Calculated properties

crystal  system  method  remark  log₁₀ of the equilibrium fractional surface coverage of the undissociated molecule at 250 °C, reactions excluded
non-crystalline SiO2 with 4.1 surface OH groups per square nanometer  (benzene)(1,3-cyclohexadiene)ruthenium adsorbed on a full inhibitor layer of bis(dimethylamino)dimethylsilane (bound by SiMe2(NMe2)2 + H* → SiC4H12N* + C2H7N; 2.1 per nm²), less one molecule per cell,, cell footprint 1.45 nm², gas pressure set to 10 Pa  transition-state theory on ωB97M-V//r²SCAN+rVV10  not checked against measurements; one patch of a glass that a learned potential made; the reference layer relaxed to a lower form; the slab has a lower form; with estimated vibrations  -5.8